| Compound | Symmetry | System | Method | Remark | Result |
|---|---|---|---|---|---|
| amorphous phase of GeSe2 | - | reaction Ge-Se + HCl → Ge-Cl + H-Se of one molecule with one Ge-Se bond, before reaction, molecule next to a 2.36 Å scissile bond chosen as representative, where the attacked germanium has 4 Se ligands and the leaving selenium binds 2 Ge at 102° to the bond | r2SCAN+rVV10 | a learned potential made the glass | Bader charge of the attacked Ge 0.97 e; Bader charge of the leaving Se -0.46 e; Bader charge of the molecule's Cl -0.44 e; Bader charge of the transferred H 0.32 e |
| hydroxylated α-Al2O3(0001) with 15.3 bridging OH/nm² | - | reaction O-H* + CoCp(CO)2 → O-Co(CO)2* + CpH (first ligand exchange), in-plane supercell area 1.37 nm² | transition-state theory on r2SCAN+rVV10 | this method missed its lab check on barriers | log10 of the rate constant of crossing the barrier in s⁻¹ (from the adsorbed state, 100 °C) -21.3; log10 of the rate constant of crossing the barrier in s⁻¹ (from the adsorbed state, 200 °C) -14.1; log10 of the rate constant of crossing the barrier in s⁻¹ (from the adsorbed state, 300 °C) -9.4; log10 of the rate constant of crossing the barrier in s⁻¹ (from the adsorbed state, 400 °C) -6.1 |
| gallium interstitial in amorphous Ti35Al15N50 | - | largest interstitial voids as initial sites, relaxed, arithmetic mean over sites | r²SCAN | this method missed its lab check; a learned potential made the glass; single hops understate the barrier to diffusion | barrier of the easiest single hop 1.22 eV; solution energy at the easiest hop's saddle (against bulk Ga) 2.78 eV |
| gas-phase PtF6 + SiCl4 ligand-exchange product complex before dissociation into PtClF5 and SiCl3F | - | triplet state | PW6B95-D3(BJ)//ωB97X-D3(BJ) | not checked against measurements; strong spin-orbit coupling is left out | enthalpy at 298 K relative to the separated reactants -164.4 kJ/mol |
| Ga-Zn-O in the amorphous phase (Ga:Zn at. ratio 1:1) | - | Ga atom (bonded to 4 O; 2.82 Å from the defect) at interstitial H (charge -1; as H on metal; nearest metals Ga at 1.6 Å, Ga at 2.5 Å, Zn at 2.7 Å, Ga at 2.8 Å and Zn at 3.0 Å) | r²SCAN | such values missed their lab check; a learned potential made the glass; usually not the lowest form at this charge; includes a lasting rearrangement of the glass | quadrupole coupling C_Q of ⁷¹Ga -35.0 MHz; field-gradient asymmetry η 0.67 |
| Al (aluminium) | Fm-3m | (O_{i} + Va_{Al}) complex | PBEsol + defect scattering theory | - | residual resistivity in the dilute limit 4.00 μΩ cm per at.% |
| 4H-SiC | P63mc | N on C's site next to O on C's site, on the hexagonal site of C and the quasi-cubic site of C, net spin 0 μB at charge +1 and 1 μB at charge 0, in a metastable form at charge +1 | r²SCAN | one charge is never the lowest (negative U) | mass-weighted displacement ΔQ between the charge states (+1/0) 2.84 amu^½ Å; largest displacement of an atom between the charge states (+1/0) 0.56 Å |
| InGaZnO4 (indium gallium zinc oxide) | - | oxygen recoil atom, layered, Ga/Zn-ordered, axes b < a < c, PKA bonded to 1 Ga and 3 In, 182-atom supercell, 0 K, recoil ~3° off [001], 56° from the closest bond direction, impact parameter 1.7 Å to the O atom 4.5 Å ahead, single trajectory, recoil energy 15.7 eV | r2SCAN molecular dynamics | may be off, as a trajectory didn't conserve energy well | time of the highest potential energy 36.3 fs; distance of the struck atom from its site (at the highest potential energy) 3.09 Å; closest Ga-Ga approach in the cell 2.90 Å; closest Ga-In approach in the cell 3.06 Å; closest Ga-O approach in the cell 1.70 Å; closest Ga-Zn approach in the cell 2.82 Å |
| bixbyite indium sesquioxide | Ia-3 | (H_{i} + O_{i}) complex, total spin moment of 0 μB in the +1 charge state and 1 μB in the 0 charge state, with a metastable structure in the +1 charge state | DD-r2SCAN | one charge is never the lowest (negative U) | mass-weighted displacement ΔQ between the charge states (+1/0) 6.85 amu^½ Å; largest displacement of an atom between the charge states (+1/0) 1.18 Å |
| rutile stannic oxide | P42/mnm | (Ga_{Sn} + Va_{O}) complex, charge +2, spin 1/2, about Cs symmetry, nucleus: Sn with 6 O at 2.05 to 2.11 Å, 4.7 Å from the atom with the most spin, mean of 2 alike | HSE | the isotropic part lacks core polarization | isotropic ¹¹⁹Sn hyperfine coupling a 19.7 MHz; axial ¹¹⁹Sn hyperfine coupling b (A∥ = a + 2b) -1.43 MHz |
| substitutional In on an Hf site near the amorphous HfO2/amorphous In3GaZn2O8 interface | - | d = 2.1 Å from interface 1 into a-HfO2, local coordination 8 × O | r²SCAN | one site in one model; involves a charge at which the stack's own anions bond to each other; the same calculation in HSE06 missed its lab check | transition level above valence band of amorphous In3GaZn2O8 (+1/-1) 0.04 eV |
| the reaction N2H4* → 2 NH2* on Ir(111) precovered with 1.9 acac per nm² | - | 1.61 nm² cell, acac: acetylacetonate | harmonic transition-state theory on rev-vdW-DF2 | this method missed its lab check on clean surfaces' barriers; any barrier to entering the layer is left out | log10 of the reaction probability per collision from the gas (300 °C, if the layer doesn't block it) 0.0 |
| bare hexagonal La2O3(0001) | - | ordered monolayer of the thiol C4H10S (R-SH → RS* + H*, R = butyl, H* on a surface anion), 4.99 molecules per nm², 2 per cell | BEEF-vdW on rev-vdW-DF2 geometries | this kind of calculation missed its lab check; such changes were mostly too negative; includes a rearrangement of the surface | change in work function on coating (the step in the vacuum level, with no band bending) 0.05 eV |
| MoBr4(ad) + Si(ad) → MoBr3(ad) + SiBr(ad) on hexagonal MoSi2(10-11) terminated with silicon | - | - | RPBE//rev-vdW-DF2 | the surface itself rearranges; a much lower path may exist; further bonds break past the saddle | activation barrier from the separately adsorbed reactants 1.29 eV |
| zinc-blende gallium(III) arsenide | F-43m | (Se_{As} + Va_{As}) complex, total spin moment of 1 μB in the -1 charge state and 0 μB in the -2 charge state, with a metastable structure in the -1 charge state | r²SCAN | one charge is never the lowest (negative U); the same atoms are lower as another defect; it has rearranged away from the named sites; such barriers missed their lab check, and real ones can be far lower | classical capture barrier from the configuration-coordinate curves (electron capture at charge -1) 0.20 eV; Marcus capture barrier (electron capture at charge -1) 0.45 eV; Marcus capture barrier (hole capture at charge -2) 0.39 eV |
| the aqueous cleavage of the Si-N bond of Si(OH)3-NHSi(OH)3 (a cluster model of silicon nitride) by HO2⁻ (keeping its O-O bond) | - | 3 further explicit waters, etchant at 1 mol/L, associative path | LC-ωPBE-D3(BJ)/SMD//B3LYP-D4 | this method missed its lab check | Gibbs energy of the reactant complex relative to the separated reactants (25 °C) -13.3 kJ/mol; Gibbs energy of the first transition state relative to the separated reactants (Si-O forms, 25 °C) 26.3 kJ/mol; Gibbs energy of the first intermediate relative to the separated reactants (adduct, 25 °C) 6.4 kJ/mol; Gibbs energy of the second transition state relative to the separated reactants (H transfer, 25 °C) 31.6 kJ/mol; Gibbs energy of the second intermediate relative to the separated reactants (adduct, 25 °C) -0.4 kJ/mol; Gibbs energy of the third transition state relative to the separated reactants (Si-N breaks, 25 °C) 11.1 kJ/mol |